Calculations on monoclinic La4RhIn (space group C2/c) with r2SCAN meta-GGA yield a shortest interatomic distance of 2.808 angstrom.
Calculations on monoclinic Ca2AgGaN (010) (space group P2_1/m) (5.4 Å thick film) with HSE06 hybrid DFT yield a N(E) within ~0.2 eV of EF of 0.314 states/eV per atom.
Calculations on rhombohedral RhTeBr (space group R3m) with r2SCAN+rVV10 yield a me* of 0.60 m_e.
Calculations on monoclinic Mn3FeB3C (space group Pm) with r2SCAN meta-GGA yield a ρ of 6.588 g/cm^3, a ⟨dNN⟩ of 1.937 angstrom, a lattice parameter along the a axis of 4.125 angstrom, a length of lattice vector b of 2.869 angstrom, a c-axis lattice parameter of 5.646 angstrom and an angle β between the conventional lattice vectors a and c of 90.92 deg.
With DFT (PBEsol), we obtain for monoclinic BaAgBiS3 (010) (space group P2_1/m) (8.2 Å thick film) an electron affinity of 3.32 eV.
With HISS+SOC, we obtain for tetragonal Ta3Mn (110) (space group P4/mmm) (4.4 Å thick film) a N(E) within ~0.2 eV of EF of 0.621 states/eV per atom.
Calculations on a neutral Ti vacancy in trigonal TiVN (space group P3m1) (relative to the pure elements, supercell of 27 atoms) with r2SCAN+rVV10 yield a formation energy E_f of 4.26 eV.
Calculations on triclinic Ag4B4TeSSe6 (space group P1) with r2SCAN meta-GGA yield a photon energy at which the absorption coefficient reaches 10 μm⁻¹ of 2.670 eV, a R(589 nm) of 28.81 %, a RI at 589 nm of 3.318, an extinction coefficient at 589 nm of 0.017, a RI at 193 nm of 2.024 and an extinction coefficient at 193 nm of 1.900.
Calculations on a (10-10)-oriented slab of PdAuSb2 (t ≈ 15 Å, outermost Sb atoms replaced with Bi) with optB86b-vdW yield a N(E) within ~0.2 eV of EF of 0.459 states/eV per atom.
With HSEsol, we obtain for hexagonal Pd2InSb (space group P-6m2) a N(E) within ~0.4 eV of EF of 0.388 states/eV per atom.
Calculations on a nanosheet of trigonal ScAgP2Se6 (space group P-31c) (N = 3 layers) with HSE06+D3 (remark: doubtful: the cell may not be fully relaxed) yield a computed band-gap energy of 2.63 eV.
Calculations on trigonal Y2SSeH2 (11-20) (space group P-3m1) (9.4 Å thick film) with optB88-vdW yield an electron affinity of 3.19 eV.
Calculations on monoclinic PtSeTe (010) (space group P2_1/m) (7.8 Å thick film) with LDA+SOC yield a N(E) within ~0.2 eV of EF of 0.611 states/eV per atom.
With HSE06 hybrid DFT, we obtain for trigonal Fe2CoNi3 (10-10) (space group P-3m1) (8.5 Å thick film) (remark: doubtful: the cells may be in different spin or electronic states, so their differences needn't come from the stated change) a N(E) within ~0.2 eV of EF of 0.273 states/eV per atom, a spin polarization near the Fermi level of -16.34 % and a maximum atom-resolved spin moment of 3.321 μ_B.
Calculations on rhombohedral Zr2AlC (11-20) (space group R-3m) (8.2 Å thick film) with r2SCAN meta-GGA yield a work function φ of 3.01 eV.
With HSE12, we obtain for monoclinic BaGaTaO5 (110) (space group C2/c) (10.7 Å thick film) (remark: doubtful: it includes the strain energy of another functional's geometry) a surface formation energy of 0.66 J m⁻².